Calculated properties

compound	case	theory	remark	result
*Al(CH₃)₃F → *Al(CH₃)₃ + *F on the Al/Ru-terminated RuAl(110) facet	-	r2SCAN+rVV10//rev-vdW-DF2	this method puts whole depositions too far uphill; a bond is so stretched that an adsorbate may be little more than its pieces; the slab's lower magnetic state isn't used	reaction energy relative to isolated adsorbed species, without coadsorbate interactions -0.14 eV
reaction Ir(MeCp)(cod)* + O* → Ir(cyclo[C(CH2)CHCHCHCH])(cod)* + OH* on Ir(100)	cod: 1,5-cyclooctadiene	r2SCAN+rVV10//rev-vdW-DF2	this method puts whole depositions too far uphill; an adsorbate's ring lies on the surface, and has nearly left its metal	reaction energy relative to isolated adsorbed species, without coadsorbate interactions -4.03 eV
ZrF₄ (β polymorph), (100) surface	ligand transfer F* + CH3COOH → CH3COO* + HF, which hands CH3COO to a top Zr atom (originally bonded to 6 F), surface unit cell of 1.54 nm²	RPBE//r2SCAN+rVV10	not checked against measurements; the product has a lower form	ΔEr from isolated reactants to desorbed products 1.23 eV; E_des of the gaseous product 0.34 eV
fluorine loss from adsorbed SiCl₂F (SiCl₂F* → SiCl₂* + F*) on the Si/Ti-terminated C54-TiSi₂(131) slab with bulk axes a < b < c	-	r2SCAN+rVV10//rev-vdW-DF2	not checked against measurements	reaction energy relative to isolated adsorbed species, without coadsorbate interactions -0.93 eV